[r2SCAN+rVV10] CsNaAg2Se2 (P-3m1): formation energy per atom = -0.77 eV/atom
[r2SCAN+rVV10] K2GeSe2S (P-1, triclinic): mean atomic volume = 29.8 Å^3/atom
[r²SCAN] LaMgAuP2 (P3m1): elastic stiffness C11 = 155 GPa, elastic stiffness C12 = 47.9 GPa, elastic stiffness C13 = 43.5 GPa, elastic stiffness C33 = 126 GPa, elastic stiffness C44 = 30.4 GPa, elastic stiffness C14 = 4.4 GPa
[r²SCAN] Pu5S6 (C2/m): mean atomic volume = 24.9 Å^3/atom
[r²SCAN] Sr4CaO5 (I4/m, tetragonal): average Bader charge of Sr = 1.53 e, average Bader charge of Ca = 1.54 e, average Bader charge of O = -1.53 e
[r2SCAN+U] Cu2F3 (P-1, triclinic): number of 3d electrons per copper atom in filled states = 9.5, occupied Cu 3d band center relative to the valence band maximum = -2.65 eV, number of 2p electrons per fluorine atom in filled states = 5.7, occupied F 2p band center relative to the valence band maximum = -5.44 eV
[r²SCAN] ZrAl3-type Pd3Tl (I4/mmm): average interband dielectric loss factor ε″ over the 800–2500 nm band = 62
[r²SCAN] LaPt3Cu2 (P6/mmm, hexagonal) (remark: metallic, and in good metals electrons carry most of the heat): B/G ratio = 2.35, longitudinal acoustic velocity = 4.39 km s⁻¹, transverse sound velocity = 2.28 km s⁻¹, Debye sound velocity vD = 2.56 km s⁻¹, T_Debye = 294 K, lower limit of lattice thermal conductivity = 0.74 W m-1 K-1